DFT results

| compound | symmetry | case | method | remark | result | experiment |
|---|---|---|---|---|---|---|
| bcc Na | - | (111)-oriented surface, film thickness 4.8 Å | r²SCAN+D3(BJ) | - | computed VBM–CBM gap 0.0 eV | bulk Na (bcc, Im-3m): band gap 0 eV (a metal, no gap) |
| Y3ScO | R-3m | C replacing O, 1 in every 7 substituted | PBEsol | - | substitution energy 5.5 eV | - |
| Ga6P2AsSb3 | P1 | neutral Ga vacancy (site 1 of 6), 24-atom supercell | OFR2 | - | computed energy separation between the highest filled and lowest empty states 0.000 eV | - |
| Cs2Te3 | Immm | (100)-oriented surface, film thickness 4.4 Å | LDA | doubtful: it includes the strain energy of another functional's geometry | surface energy σ 0.2 J/m^2 | - |
| TiRh6Al5 | Cmmm | (010)-oriented surface, film thickness 6.3 Å | PBEsol | - | surface energy σ 2.0 J/m^2 | - |
| Ca3Mg4Sc | P4/mmm | - | PET-OMAD-S (machine-learned potential) | - | Voigt–Reuss–Hill shear modulus 16.01 GPa; isotropic Young's modulus in the Voigt–Reuss–Hill (VRH) scheme 40.71 GPa; elastic constant C11 37.78 GPa; elastic constant C12 25.60 GPa; elastic constant C13 25.42 GPa; elastic constant C33 38.57 GPa | - |
| Ag2HgSnSe4 | Pmn2_1 | vanadium replacing Sn, 1 in every 4 substituted | HSE06 | - | computed widest band gap in the vicinity of the Fermi level 0.962 eV; computed energy separation between the highest filled and lowest empty states 0.962 eV; total spin magnetic moment of the cell 0.998 μ_B; highest spin magnetic moment among all atomic sites 1.217 μ_B | - |
| PdGe3P2 | P1 | - | HSE06 | - | ΔEf -0.2 eV/atom | - |
| CoPt3Ni3 | R3m | (11-20)-oriented surface, film thickness 6.6 Å | GAM | - | work function Φ 4.6 eV | - |
| Y2MnS4 | I4_1/amd | - | LDA | - | highest spin magnetic moment among all atomic sites 4.673 μ_B | - |
| ZnWF6 | R-3 | neutral Zn vacancy, 32-atom cell | LDA+U | - | DOS near EF (about ±0.4 eV) 0.961 states/eV per atom | - |
| Ca3CoRhO6 | R-3c | Sb replacing Rh, 1 in every 4 substituted | optPBE-vdW | - | total spin magnetic moment of the cell 14 μ_B; highest spin magnetic moment among all atomic sites 2.642 μ_B | - |
| FeGa3 | P42/mnm | Na substituting for Ga (3-fold site), 1 in 24 | PET-OMat-S (machine-learned potential) | - | substitution energy 1.8 eV | - |
| Li4SrBi2 | R-3m | - | r²SCAN+rVV10 | - | V/N 24 Å3/atom | - |
| Au4Ag2Cd3 | C2/m | - | HSE06 | - | computed VBM–CBM gap 0.0 eV | - |
| Be2Hf | P6/mmm | (11-20)-oriented surface, film thickness 3.8 Å | r²SCAN+rVV10 | - | work function Φ 4.3 eV | - |
| YAP (YAlO3) | - | Ta replacing Y, 1 in every 8 substituted | optB88-vdW | doubtful: it includes the strain energy of another functional's geometry | substitution energy 6.8 eV | - |
| Na2MnZrSe4 | P2/m | neutral Zr on the Mn site, 32-atom supercell | HSE06 | not the ground state | computed widest band gap in the vicinity of the Fermi level 0.874 eV; computed energy separation between the highest filled and lowest empty states 0.000 eV; total spin magnetic moment of the cell 15 μ_B; highest spin magnetic moment among all atomic sites 4.513 μ_B | - |
| Ti2Pt2Cu2InAl | P-4m2 | Hf substituting for Ti (14-fold site), 1 in 8 | r2SCAN | - | cell parameter a 4.362 Å; length of lattice vector c 6.389 Å; average distance from the dopant site to its 14 nearest neighbors 2.959 Å; relative variation of the volume per atom 0.984 % | - |
| Zr4NiZn3 | P4/mmm | Hg replacing Zn (site 2 of 2), 1 in every 12 substituted | WC | - | DOS near EF (about ±0.4 eV) 0.828 states/eV per atom | - |
| ZrTiCoGe | Pmc2_1 | - | PET-OMat-S (machine-learned potential) | - | bulk modulus 136 GPa | - |
| TiVO4 | Pmc2_1 | - | TM | - | highest spin magnetic moment among all atomic sites 0.976 μ_B | - |
| AgZn2GaSe4 | I-42m | Pb replacing Ga, 1 in every 4 substituted | r2SCAN | - | cell parameter a 5.837 Å; length of lattice vector c 11.50 Å; average distance from the dopant site to its 4 nearest neighbors 2.772 Å; relative variation of the volume per atom 2.994 % | - |
| TiNb4C4 | I4/m | - | PBEsol | without LO-TO splitting | highest phonon wavenumber at q = 0 (without LO–TO splitting) 725 cm⁻¹ | - |
| epsilon-Co3N | - | Ge replacing Co, 1 in every 18 substituted | PBEsol | - | DOS near EF (about ±0.4 eV) 1.158 states/eV per atom; spin polarization near EF -36.90 %; total spin magnetic moment of the cell 10.87 μ_B; highest spin magnetic moment among all atomic sites 0.939 μ_B | - |
| U2Rh2In | P4/mbm | Pt replacing Rh, x_Pt = 25% | PBEsol | - | cell parameter a 7.600 Å; length of lattice vector c 3.483 Å; average distance from the dopant site to its 9 nearest neighbors 2.906 Å; relative variation of the volume per atom 1.690 % | - |
| NaScAsPO7 | P1 | - | HSE06 | doubtful | hole effective mass (harmonic mean over directions) 3.239 m0 | - |
| VMo2TaS8 | Imm2 | neutral Ta on the Mo site, 24-site supercell, all Δμ = 0 relative to the elemental phases | SevenNet-l3i5 (machine-learned potential) | doubtful: it includes the strain energy of another functional's geometry | E_form -0.4 eV | - |
| LiAgAl2S4 | I-4 | - | PET-OMAD-S+D3(BJ) (machine-learned potential) | - | bulk modulus 62 GPa | - |
| LaCo2 | P6/mmm | (11-20)-oriented surface, film thickness 3.9 Å | PBEsol | - | surface energy σ 1.7 J/m^2 | - |
| TiPt4Se10 | P-3m1 | neutral Pt interstitial, 45-atom cell, from the pure elements | TM | doubtful: it includes the strain energy of another functional's geometry | E_form 0.9 eV | - |
| Li2AgMnCl6 | P1 | Se replacing Cl (site 5 of 6), x_Se = 16.7% | r2SCAN | doubtful | total spin magnetic moment of the cell 3 μ_B; highest spin magnetic moment among all atomic sites 3.885 μ_B | - |